- AlB3As4 [Imm2]: r2SCAN meta-GGA (remark: doubtful: it includes the strain energy of another functional's geometry) E_f 0.4 eV atom⁻¹
- scandium aluminate [I4/mcm]: DFT (PBE) E_f -3.1 eV atom⁻¹
- FeCoB2 [P21/m]: SevenNet-l3i5 (machine-learned potential) E_f -0.4 eV atom⁻¹
- ScAl2B3N6 [P-6m2]: r²SCAN+D3(BJ) E_f -0.2 eV atom⁻¹
- Lu2LaAlO6 [I4/m]: MACE-MPA-0 (machine-learned potential) E_f -3.1 eV atom⁻¹
- Al3InO6 [R3]: DFT (PBEsol) (remark: doubtful: it includes the strain energy of another functional's geometry) E_f -2.7 eV atom⁻¹
- MgHgCl4 [P-4m2]: PBE+D3 E_f -1.3 eV atom⁻¹
- InSbPAs [Pmm2]: MACE-MPA-0 (machine-learned potential) E_f 0.0 eV atom⁻¹